CuAuO2 [R-3m], keeping the CuInO2 lattice by PBE -> N(E) within ~0.2 eV of EF 0.677 states/eV per atom, ⟨vF⟩ 2.364 10⁵ m/s